Simulation summary

With WC, we obtain for LiLuSi2O6 (R-3) a conduction-band effective mass of 0.56 m₀.

Calculations on CaLiP (No. 129) with r²SCAN yield a conduction-band effective mass of 0.26 m₀.

With BEEF-vdW, we obtain for rubidium dibromoiodate (No. 194) (remark: doubtful: it relaxed to a cell whose proportions differ from the given one's by over 8%) a conduction-band effective mass of 0.73 m₀.

Calculations on MgBaS2 (No. 62) with PBEsol+D3 yield a conduction-band effective mass of 0.48 m₀.

Calculations on lead metatantalate (No. 12) with PBEsol+U yield a conduction-band effective mass of 0.91 m₀.

Calculations on CdAg2SiTe4 (No. 121) with GGA-PBEsol (remark: doubtful: the gap is so narrow that the bands may be inverted) yield a conduction-band effective mass of 0.04 m₀.

Calculations on LiZrRhSn (F-43m) with GGA-PBEsol yield a conduction-band effective mass of 2.80 m₀.

With GGA-PBEsol, we obtain for PbCs2I4 (No. 12) a conduction-band effective mass of 0.49 m₀.

With r²SCAN, we obtain for AlKS2 (No. 122) a conduction-band effective mass of 0.33 m₀.

Calculations on ordered Mg0.8Zn0.2Se (No. 160) with HSE yield a conduction-band effective mass of 0.19 m₀.

Calculations on Ag2Ba2SeTeBr2 (No. 99) with SCAN yield a conduction-band effective mass of 0.34 m₀.

Calculations on InZn3ScO6 (No. 160) with GGA-PBEsol yield a conduction-band effective mass of 0.26 m₀.